Computed values

When LiHfZr2 (space group Pmm2, orthorhombic) is calculated with GGA-PBEsol, the formation energy is 0.25 eV per atom. We ran PET-OMat-S (machine-learned potential) on LiAgV2O4 (space group P2/m, monoclinic) and found that its bulk modulus is 121 GPa. We ran SevenNet-l3i5 (machine-learned potential) on Cu3Ti4O12 (space group Im-3) and found that its formation energy is -2.04 eV per atom. We ran GGA-PBEsol on Au3Sb (space group P-6m2) (remark: doubtful) and found that its mean Fermi velocity is 9.689 10⁵ m/s. We ran GGA-PBE on Rb2AgBiCl6 (space group P4/mmm, tetragonal) (P = 4 GPa) and found that its change in volume is -13.72 %. We ran vdW-DF-cx+U on CdZnTe2 (space group R3m, rhombohedral) and found that its volume is 31.1 Å³ per atom. We ran SevenNet-0 (machine-learned potential) on MgFeCr4O8 (space group Imm2, orthorhombic) (remark: doubtful) and found that its volume is 11.1 Å³ per atom. We ran PET-OMat-S (machine-learned potential) on In2Al3P5 (space group R3m, rhombohedral) and found that its lowest optical phonon at the zone centre (negative if imaginary) is 43.04 cm⁻¹.